Computed values

P_In defect near the interface between Al2O3 and In-terminated InP(001) (8.6 Å into the InP from interface 2, the lower cation-terminated (001) face of InP against Al2O3, at a site bonded to 4 P) was studied in r2SCAN meta-GGA (remark: one site in one model; the same calculation in HSE06 missed its lab check), where its transition level above valence band of InP (+2/+1) equals 0.62 eV and its transition level above valence band of InP (+1/0) equals 0.81 eV.